crystal  space group  system  theory  remark  result
orthorhombic Zr3FeCu  Fmmm  -  GGA-PBEsol  -  formation energy from the elements -0.1 eV per atom
hexagonal MnS  P63mc  -  SCAN  not the ground state  magnetization M 2.5 μB/atom
tetragonal Ni3Pt4Cu  P4/mmm  +2% axial strain in the [001] direction  GGA-PBEsol  -  electronic DOS in a window of about ±0.2 eV centered on the Fermi energy 1.379 states/eV per atom; spin polarisation near the Fermi level -43.81 %; maximum spin magnetic moment on a single atom 0.695 μ_B; magnetocrystalline anisotropy energy (MAE, easy axis positive) 0.204 meV/atom; E_MCA/V (easy axis positive) 2.508 MJ/m³; atomic orbital magnetic moment (most magnetic element) 0.017 μ_B
GaAl2B5N8  P3m1  -  DFT-LDA  -  electronic DOS in a window of about ±0.4 eV centered on the Fermi energy 0.083 states/eV per atom